Computed values

BEEF-vdW predicts that silicon incorporated on the phosphorus sublattice in Ni<sub>2</sub>BaP<sub>2</sub>O<sub>8</sub> in R-3 (substituted fraction x = 1/8) (remark: not the ground state) has a computed widest gap in the density of states around E<sub>F</sub> of 1.218 eV and a computed E<sub>LUMO</sub> − E<sub>HOMO</sub> of 0.076 eV.
DFT-LDA predicts that a neutral gold-site vacancy (8-fold site) in SnGa<sub>2</sub>Au<sub>5</sub>La in P4/mmm (relative to the pure elements, supercell of 36 atoms) (remark: doubtful: it includes the strain energy of another functional's geometry) has an E<sub>form</sub> of 1.0 eV.
r2SCAN+rVV10 gives bismuth incorporated on the magnesium sublattice in InAgMg<sub>2</sub>S<sub>4</sub> in I-42m (substituted fraction x = 1/10) (remark: doubtful: the moment doesn't fit the electron count, so bands are partly filled on this k-mesh) a total spin moment m<sub>s</sub> of the cell of 0.750 μB and a highest spin magnetic moment among all atomic sites of 0.193 μB.
HSE12s+SOC predicts that a 2D slab of ZrHf<sub>2</sub>S<sub>4</sub>Te<sub>2</sub> in C2/m (layer count 2) has an IP of 5.4 eV.
optPBE-vdW gives Ba substituting for K in K2Ag2TiSe4 in C222 (1 in 8) a total spin moment m<sub>s</sub> of the cell of 0.998 μB and a highest spin magnetic moment among all atomic sites of 0.284 μB.
hybrid DFT (HSE06) predicts that the (010) surface of Ti3MoCo2Si3 in Amm2 (10.7 Å film) has an electronic DOS in a window of about ±0.2 eV centered on the Fermi energy of 0.452 states/eV per atom.
DFT (PBEsol) predicts that a neutral gallium-site vacancy in Ga<sub>3</sub>RhCa<sub>3</sub>Ge<sub>2</sub> in P-62m (relative to the pure elements, supercell of 27 atoms) has an E<sub>form</sub> of 1.9 eV.
PBEsol+SOC gives AlMn in Pm-3m an electronic DOS in a window of about ±0.4 eV centered on the Fermi energy of 1.182 states/eV per atom and a largest single-atom μ<sub>orb</sub> (magnitude) of 0.044 μB.
DFT (r2SCAN) gives BiCuSr in R3m a volume of 29 Å3/atom.
GAM predicts that cadmium incorporated on the tungsten sublattice in WB in C2/c (substituted fraction x = 1/14) has an electronic DOS in a window of about ±0.4 eV centered on the Fermi energy of 0.371 states/eV per atom.
DFT (r2SCAN) predicts that K<sub>3</sub>RbCl<sub>8</sub> in P1 (remark: doubtful: it includes the strain energy of another functional's geometry) has a mixing enthalpy with respect to C2/m KCl<sub>2</sub> and C2/m RbCl<sub>2</sub> of 3.303 meV atom⁻¹.
DFT-LDA gives ZnTi<sub>3</sub>N in P6<sub>3</sub>/mmc a computed band gap of 0.0 eV.